Simulation summary

Al₂GaN₄Sc (P4mm), -3% uniaxial deformation along [100]
functional: PBE
remark: without LO-TO splitting
maximum zone-center phonon frequency (no LO-TO splitting): 719 cm^-1

FeSi-type ruthenium monosilicide (P2₁3)
functional: MACE-MPA-0 (machine-learned potential)
G_VRH: 115.6 GPa
modulus of elasticity (Hill average): 289.6 GPa
second-order elastic constant C11: 300.3 GPa
second-order elastic constant C12: 142.5 GPa
second-order elastic constant C44: 149.3 GPa
ν_VRH: 0.253

tantalum monophosphide (I4₁md), -1.6% uniaxial deformation along [100]
functional: rSCAN
volume: 16 Å³ per atom

ruthenium tetraoxide (C2/c), under 2 GPa pressure
functional: vdW-DF-C09
remark: doubtful
directionally averaged hole effective mass (harmonic mean): 1.765 m0

GeSiO4 (C2)
functional: LDA
remark: doubtful
directionally averaged hole effective mass (harmonic mean): 3.319 m0

Fe₃Ni₂Pt (C2/m), +2% equibiaxial strain in (001)
functional: EAM (force field)
strain energy: 2.207 meV atom⁻¹
direction-averaged in-plane stress σip (positive for tension): 0.021 GPa

Al₂O₆SrTi (R32), under 2.5 GPa pressure
functional: rSCAN
directionally averaged hole effective mass (harmonic mean): 1.319 m0

AgBiIn (Imm2)
functional: PBEsol
volume: 24 Å³ per atom